First-principles data

| compound | symmetry | theory | remark | result |
|---|---|---|---|---|
| As2S5 | P-1 | r²SCAN | - | volume 30.8 Å³ per atom |
| GaIn3O6 | R-3 | G0W0 with the Bethe-Salpeter equation (from r2SCAN) | estimated for the indirect exciton, with the direct one at 3.29 eV | theoretical G0W0+BSE optical gap 3.17 eV |